Simulation summary

At the PBEsol on HSE06 geometries level, a Ga vacancy neighboring an interstitial F atom in wurtzite GaN (charge +1, spin 3/2, about C3v symmetry, nucleus: Ga with 4 N at 1.93 to 1.94 Å, 1.93 Å from the atom with the most spin, mean of 3 alike) (remark: a state with opposed spins is lower; the ground state is unsure; the isotropic part lacks core polarization) shows an isotropic ⁶⁹Ga hyperfine coupling a of -30.4 MHz and an axial ⁶⁹Ga hyperfine coupling b (A∥ = a + 2b) of 1.32 MHz.
According to HSE06, Li on the Zn site neighboring Si on the Ga site in monoclinic indium gallium zinc oxide InGaZnO4 (P2/m) (Ga and Zn ordered in rows, charge +1, spin 1/2, about C1 symmetry, nucleus: Ga with 5 O at 1.87 to 2.08 Å, 1.92 Å from the atom with the most spin) (remark: the isotropic part lacks core polarization) has an isotropic ⁶⁹Ga hyperfine coupling a of -82.2 MHz and an axial ⁶⁹Ga hyperfine coupling b (A∥ = a + 2b) of -1.08 MHz.
At the PBEsol on HSE06 geometries level, N on the O site neighboring a Ga vacancy in monoclinic Ga2O3 (charge +3, spin 1/2, on the Ga site with 4 O at a mean 1.84 Å and the O site with 3 Ga at a mean 1.91 Å, about Cs symmetry, nucleus: Ga with 5 O at 1.89 to 2.05 Å, 3.52 Å from the atom with the most spin, mean of 2 alike) (remark: the isotropic part lacks core polarization) shows an isotropic ⁶⁹Ga hyperfine coupling a of 35.2 MHz and an axial ⁶⁹Ga hyperfine coupling b (A∥ = a + 2b) of 1.89 MHz.